Computed values

[r2SCAN+rVV10] Ni10SnSiSe4 [Cmmm], -0.8% uniaxial strain along [001]: mean density of states in a window of roughly ±0.4 eV centred on E_F = 0.571 states/eV per atom, E(ε) − E(0) = 0.346 meV per atom, σ (uniaxial, tension positive) = -1.016 GPa
[r2SCAN meta-GGA] RhRuAl [Fmmm] (remark: doubtful: it includes the strain energy of another functional's geometry): ΔH_f = -0.24 eV atom⁻¹
[HISS] C6N6O3 [P21], at 4 GPa (remark: doubtful): hole conductivity effective mass (directional harmonic mean) = 2.802 m_e
[MACE-MPA-0 (machine-learned potential)] Sr2Pt3Ag4 [Fmmm]: ΔH_f = -0.45 eV atom⁻¹
[r2SCAN meta-GGA] Zn7CuO8 [P4/mmm]: bulk modulus = 194 GPa
[PET-OMat-S (machine-learned potential)] InB3N4 [Cm]: bulk modulus = 207 GPa
[HSE03] K3FeO4 [I4/mmm]: net spin moment = 0.62 μ_B/atom
[rev-vdW-DF2] EuOBr [P4/nmm], +0.8% uniaxial strain along [001]: average Poisson strain = -0.144 %
[HSE06+BSE] SnS2O8 [C2/m]: binding energy of the first direct exciton = 1.455 eV, R at 589 nm = 7.439 %, index of refraction n for 589 nm light = 1.750
[r2SCAN+D3(BJ)] C4H12AgN2O6 [C2/c]: volume = 8.4 Å3/atom
[GGA-PBEsol] KNaLiCu3P2 [R3m]: ΔH_f = -0.34 eV atom⁻¹
[BEEF-vdW] Sc2AsTe [R-3m], +3% uniaxial strain along [11-20], other dimensions held: theoretical bandgap = 0.00 eV
[r2SCAN meta-GGA] KBa2O6I [R-3], +0.8% uniaxial strain along [11-20] (remark: doubtful: the cells may differ in a second way, such as a distortion that only some of them made, so their differences needn't come from the stated change): hole conductivity effective mass (directional harmonic mean) = 2.383 m_e, E(ε) − E(0) = 0.062 meV per atom, σ (uniaxial, tension positive) = 0.431 GPa
[GAM] Cs2SiH6 [Fm-3m], -2% uniaxial strain along [001] (remark: doubtful): hole conductivity effective mass (directional harmonic mean) = 1.913 m_e
[GGA-PBEsol] Sc4Fe3Pd [Cmmm], on the lattice of Sc4Ru3Pd: mean density of states in a window of roughly ±0.2 eV centred on E_F = 0.984 states/eV per atom, electron spin polarization in an energy window around E_F = -67.36 %, largest local magnetic moment (spin contribution) = 1.943 μ_B
[GGA-PBEsol] ordered HgSe0.8Te0.2 [R3m], +1.5% biaxial strain in the (0001) plane: E(ε) − E(0) = 3.356 meV per atom, avg. in-plane stress (+ = tension) = 1.188 GPa